Computed values

Q: What does LDA give for intermetallic PtRhCu₂ (No. 119) (lattice fixed to that of PtAgCu₂)?
A: The net spin moment is 0.00 μB/atom.

Task: estimate the r²SCAN result for NiAl (P4/mmm) (on the lattice of NiZn).
Answer: net spin moment 0.00 μB/atom

Q: What does r²SCAN give for AgCNi3 (Pm-3m)?
A: The net spin moment is 0.17 μB/atom.

Q: What does GGA-PBE give for intermetallic RuRhAgCu (No. 216) (lattice fixed to that of RuRhAgAl)?
A: The net spin moment is 0.37 μB/atom.

Q: What does LDA give for intermetallic Ta₃Ni (No. 221) (lattice fixed to that of Mo₃Ni)?
A: The net spin moment is 0.00 μB/atom.

Q: What does GGA-PBE give for VTaSi2 (P-6m2) (remark: doubtful)?
A: The net spin moment is 0.18 μB/atom.

Q: What does GGA-PBEsol give for intermetallic TiPt₂ (No. 65) (lattice fixed to that of TiAl₂)?
A: The net spin moment is 0.14 μB/atom.